Ca6Bi3IBr2 [C2/m] by AM05 -> electron effective mass m* 0.18 mₑ
Be2Cd2STe3 [Pmm2] by PBEsol -> electron effective mass m* 0.16 mₑ
CsCu3SSe [P3m1] by r2SCAN -> electron effective mass m* 0.58 mₑ
CdGe2O6Sn [R3] by r²SCAN+rVV10 -> electron effective mass m* 0.87 mₑ
K2HgSiS3Se [Cm] by r²SCAN+D3(BJ)-ATM -> electron effective mass m* 0.26 mₑ
Ca2HfO6Zr [C2/m] by r²SCAN+D3(BJ) -> electron effective mass m* 0.76 mₑ
In3ScTe6 [R3] by TASK -> electron effective mass m* 0.26 mₑ
Cd2CuGaS4 [I-4] by PBEsol -> electron effective mass m* 0.10 mₑ